Computed values

Task: estimate the r2SCAN meta-GGA result for palmierite-type Sr3V2O8.
Answer: density-of-states mass of conduction electrons 5.1 m_e, conduction band effective density of states N_c at 300 K 2.9e+20 per cm³, energy difference between the first and second conduction bands 0.23 eV, effective hole mass 2.9 m_e, density-of-states mass m_d* for holes 8.8 m_e and effective valence band density of states (300 K) 6.6e+20 per cm³

Q: What does r2SCAN meta-GGA give for Zr2Ag3In3 (Pmmm)?
A: The volume per atom is 20.4 Å³ per atom.

Q: What does r2SCAN meta-GGA give for RuIrPd (P3m1)?
A: The stiffness coefficient c11 is 529 GPa, the stiffness coefficient c12 is 193 GPa, the stiffness coefficient c13 is 159 GPa, the stiffness coefficient c33 is 484 GPa, the stiffness coefficient c44 is 83.4 GPa and the stiffness coefficient c14 is 6.2 GPa.

Task: estimate the r²SCAN shifted to the HSE06 gap result for Ag3VO4 (P-43n).
Answer: static refractive index n(0) 2.32, ε_∞ 5.37, 589 nm refractive index 2.50, direct optical absorption onset E_onset at 1 μm⁻¹ 2.50 eV, calculated absorption threshold measured from the band-gap energy 0.40 eV and direct optical absorption onset E_onset at 10 μm⁻¹ 2.95 eV